formula, symmetry, system, method, result, observed
BiCaN, Pbcm, -, r²SCAN+rVV10, density 6.94 g/cm³; energy above competing phases 2 meV/atom; cohesive energy 3.89 eV/atom; states at Fermi level 0.10 per eV per atom, -
PtRu2, P-3m1, -, DFT-r2SCAN, density 15.53 g/cm³; cohesive energy 6.04 eV/atom; states at Fermi level 1.143 per eV per atom, -
CuSiSr2, R3m, -, r²SCAN+rVV10, density 3.53 g/cm³; energy above competing phases 18 meV/atom; cohesive energy 3.55 eV/atom; states at Fermi level 0.71 per eV per atom, -
La4Ni3O12, C2/m, -, DFT-r2SCAN, density 6.97 g/cm³; cohesive energy 5.81 eV/atom, -
Au2Ir3Mn2V, Pmma, -, DFT-r2SCAN, density 15.76 g/cm³; energy above competing phases 54 meV/atom; cohesive energy 5.31 eV/atom; states at Fermi level 0.40 per eV per atom, -
B16Cd2PbTi10, Immm, -, DFT-r2SCAN, density 5.77 g/cm³; energy above competing phases 43 meV/atom; cohesive energy 6.10 eV/atom; states at Fermi level 0.26 per eV per atom, -
Bi13Se2, P-3m1, -, r²SCAN+rVV10, density 9.42 g/cm³; cohesive energy 2.65 eV/atom; states at Fermi level 0.246 per eV per atom, -
ZrO, Pm-3m, -, DFT-r2SCAN, density 6.27 g/cm³; energy above competing phases 231 meV/atom; cohesive energy 6.93 eV/atom; states at Fermi level 0.78 per eV per atom, -
B2 AlPd, Pm-3m, -, DFT-r2SCAN, density 7.80 g/cm³; cohesive energy 4.74 eV/atom; states at Fermi level 0.297 per eV per atom, "density = 7.812 g/cm³ (cubic, phase stable above 1128 K, X-ray)"
NiRhGa2, Fm-3m, -, DFT-r2SCAN, density 9.70 g/cm³; energy above competing phases 85 meV/atom; cohesive energy 4.41 eV/atom; states at Fermi level 0.62 per eV per atom, -
beta′-As2Te3, -, -, r²SCAN+rVV10, density 6.18 g/cm³; energy above competing phases 16 meV/atom; cohesive energy 2.72 eV/atom, "As2Te3 (C2/m): cohesive energy = 2.64 eV per atom (heats of formation); As2Te3 (monoclinic, C2/m): density = 6 g/cm³ (single crystal, 293 K)"
O4Tl3V, P63, -, r²SCAN+rVV10, density 7.74 g/cm³; energy above competing phases -33 meV/atom; cohesive energy 4.60 eV/atom, -
As2CuGa3Te2, P-4m2, -, r²SCAN+rVV10, density 5.71 g/cm³; energy above competing phases 16 meV/atom; cohesive energy 3.41 eV/atom, -
AlGaLiMg4NaTe8, P-42m, -, r²SCAN+rVV10, density 3.96 g/cm³; energy above competing phases 21 meV/atom; cohesive energy 3.18 eV/atom, -
Co2HfSi2, I4/mmm, -, DFT-r2SCAN, density 8.96 g/cm³; energy above competing phases -11 meV/atom; cohesive energy 5.72 eV/atom; states at Fermi level 0.40 per eV per atom, -
orthorhombic GeS, Pnma, -, r²SCAN+rVV10, density 4.12 g/cm³; energy above competing phases 20 meV/atom; cohesive energy 3.85 eV/atom, "density = 4.2 g/cm³ (orthorhombic, B16 type), cohesive energy = 715 kJ/mol (heats of formation)"
La2NpO6, Fddd, spin-unpolarized, DFT-r2SCAN, density 7.83 g/cm³; cohesive energy 6.69 eV/atom, -
K2NaYF6, P21/c, -, r²SCAN+rVV10, density 3.16 g/cm³; energy above competing phases 33 meV/atom; cohesive energy 4.87 eV/atom, -
Tb2O3, C2/m, -, DFT-r2SCAN, density 8.70 g/cm³; energy above competing phases 23 meV/atom, density = 8.561 g/cm³ (monoclinic)
Zn2NiO4, Cmmm, -, DFT-r2SCAN, density 5.99 g/cm³; energy above competing phases 164 meV/atom; cohesive energy 3.89 eV/atom; states at Fermi level 0.26 per eV per atom, -
CCd2V2, P-3m1, -, DFT-r2SCAN, density 7.71 g/cm³; energy above competing phases 43 meV/atom; cohesive energy 4.10 eV/atom; states at Fermi level 0.53 per eV per atom, -
Cs2HgInKS3Te, P21/c, -, DFT-r2SCAN, density 4.29 g/cm³; energy above competing phases 41 meV/atom; cohesive energy 2.84 eV/atom, -
GeNi8Si12Zn3, P1, -, DFT-r2SCAN, density 5.62 g/cm³; energy above competing phases 14 meV/atom; cohesive energy 4.57 eV/atom; states at Fermi level 0.25 per eV per atom, -
Ir3O7, C2/c, -, DFT-r2SCAN, density 10.81 g/cm³; energy above competing phases 50 meV/atom; cohesive energy 4.93 eV/atom; states at Fermi level 0.53 per eV per atom, -